In-Zn-O in the amorphous phase (In:Zn at. ratio 1:1), O atom (of those within 4 Å) whose 1s level changes most at an O vacancy holding one H (charge +1)
functional: LAK ΔSCF on r2SCAN geometries
remark: not checked against measurements; a learned potential made the glass; without the cell's charged background, about 0.2 eV higher per unit of positive charge; some sites include a lasting rearrangement of the glass
ΔE_B(O 1s) relative to the O average in the defect-free film (mean of 12 sites): 0.03 eV
lowest O 1s core-level shift among 12 sites, relative to the mean O 1s binding energy of the defect-free film: -0.46 eV
O 1s core-level binding energy shift relative to the O average in the defect-free film (maximum over 12 sites): 0.31 eV
O 1s core-level shift (CLS) from the mean O 1s binding energy of the defect-free film, averaged over the 4 sites with 2 In and 2 Zn nearest neighbours: 0.06 eV
O 1s core-level shift (CLS) from the mean O 1s binding energy of the defect-free film, averaged over the 4 sites with 3 In and 1 Zn nearest neighbours: 0.19 eV

hexagonal CdS, W atom occupying a Cd lattice site (W(Cd))
functional: r2SCAN+rVV10 with HSE06 band edges
remark: such peaks were too low in GaN
luminescence band maximum for radiative capture of a hole by the defect with charge +1: 1.46 eV